{"formula": "P63mc 4H-SiC with 6.25% Tl occupancy of the Si sublattice (3.0×10²¹ cm⁻³)", "case": "dopants: neutral and periodic, site: hexagonal, neighbors: 4 C, lattice: undoped r2SCAN, site symmetry: 3m, SOC: off", "xc": "HSE06 on r2SCAN geometries", "remark": "not checked against measurements; another form is close in energy, and other methods may prefer it; the conduction band edge is ill-defined", "shift on doping of the lowest level into which the conduction band edge splits (minority spin) [eV]": -0.092, "spectral weight of the lowest level into which the conduction band edge splits (minority spin) [%]": 21, "shift on doping of the second-lowest level into which the conduction band edge splits (minority spin) [eV]": 0.142, "spectral weight of the second-lowest level into which the conduction band edge splits (minority spin) [%]": 23, "shift on doping of the third-lowest level into which the conduction band edge splits (minority spin) [eV]": 0.587, "spectral weight of the third-lowest level into which the conduction band edge splits (minority spin) [%]": 33}
{"formula": "hexagonal AlN (P63mc) with Ge substituting for 2.78% of the Al atoms (1.3×10²¹ cm⁻³)", "case": "periodic neutral impurities, r2SCAN lattice of the undoped host, spin-orbit coupling neglected", "xc": "HSE06 on r2SCAN geometries", "remark": "not checked against measurements; the conduction band edge is ill-defined", "shift on doping of the lowest level into which the conduction band edge splits (minority spin) [eV]": -0.460, "spectral weight of the lowest level into which the conduction band edge splits (minority spin) [%]": 61, "shift on doping of the second-lowest level into which the conduction band edge splits (minority spin) [eV]": 0.493, "spectral weight of the second-lowest level into which the conduction band edge splits (minority spin) [%]": 38}
{"formula": "hexagonal AlN (P63mc) with Te substituting for 2.78% of the N atoms (1.3×10²¹ cm⁻³)", "case": "supercell with periodic neutral dopants, lattice constants from r2SCAN for the undoped host, m site, no spin-orbit", "xc": "LAK on r2SCAN geometries", "remark": "not checked against measurements", "shift on doping of the lowest level into which the conduction band edge splits (majority spin) [eV]": -1.725, "spectral weight of the lowest level into which the conduction band edge splits (majority spin) [%]": 13, "shift on doping of the second-lowest level into which the conduction band edge splits (majority spin) [eV]": -0.041, "spectral weight of the second-lowest level into which the conduction band edge splits (majority spin) [%]": 65, "shift on doping of the third-lowest level into which the conduction band edge splits (majority spin) [eV]": 0.876, "spectral weight of the third-lowest level into which the conduction band edge splits (majority spin) [%]": 8}
{"formula": "2H polytype of WS2 (P63/mmc) with antimony replacing 6.25% of the sulfur (2.3×10²¹ dopant atoms per cm³)", "case": "bulk layered compound, periodic impurities in the neutral charge state, lattice vectors from r2SCAN+rVV10 before doping, SOC off", "xc": "r2SCAN on r2SCAN+rVV10 geometries", "remark": "not checked against measurements; its carriers are neither clearly free nor bound", "shift on doping of the lowest level into which the conduction band edge splits (minority spin) [eV]": -0.016, "spectral weight of the lowest level into which the conduction band edge splits (minority spin) [%]": 55, "shift on doping of the second-lowest level into which the conduction band edge splits (minority spin) [eV]": 0.032, "spectral weight of the second-lowest level into which the conduction band edge splits (minority spin) [%]": 19, "shift on doping of the third-lowest level into which the conduction band edge splits (minority spin) [eV]": 0.127, "spectral weight of the third-lowest level into which the conduction band edge splits (minority spin) [%]": 18}